{"compound": "Ti2CN", "space_group": "R-3m", "method": "DFT (r2SCAN)", "mass density [g/cm^3]": 5.16, "decomposition energy (negative if stable) [meV/atom]": 1, "cohesive energy of the solid [eV atom⁻¹]": 6.94, "density of states at the Fermi level [per eV per atom]": 0.33}
{"compound": "Lu1 Pt1 Y2", "space_group": "Pna2₁, no. 33", "method": "DFT (r2SCAN)", "site magnetic moment (max.) [Bohr magnetons]": 0.05, "Js [T]": 0.05, "magnitude of the spin polarization at the Fermi level [%]": 10, "energy of the lowest non-ferromagnetic order relative to the ferromagnetic state [meV per magnetic atom]": 6}
{"compound": "GaAs doped to 10^20.6 cm⁻³ with beryllium and grown at 1000 °C with the anion chemical potential a fraction 0.67 of the way from the anion-poor to the anion-rich limit", "method": "HSE (33% exact exchange) defect energies in mass action", "log₁₀ of the valence-band hole concentration in cm⁻³": 20.45}
{"compound": "(0001) Ir3 Sn2 Th1 surface", "space_group": "P6/mmm, no. 191", "system": "another cut", "method": "r²SCAN+rVV10", "remark": "perhaps lowered by a distortion", "surface formation energy [J/m^2]": 1.57}